Calculated properties

At the r2SCAN level, CuNbO₃ (copper niobium oxide) (space group #14) shows a static εr of 45.9. According to r2SCAN, SrPt(BO3)2 (space group R-3) has a 1D u_rms(Sr) at 0 K of 0.040 Å, a 1D u_rms(Pt) at 0 K of 0.026 Å, a 1D u_rms(B) at 0 K of 0.051 Å and a 1D u_rms(O) at 0 K of 0.056 Å. According to r2SCAN, BaPdIn₆ intermetallic (space group #123) has a median phonon energy weighted by contribution to the resistivity at 77 K of 8.2 meV. At the r2SCAN level, BaMg₂Au₂ intermetallic (space group #139) shows a bulk resistivity at room temperature of 15.0 μΩ·cm.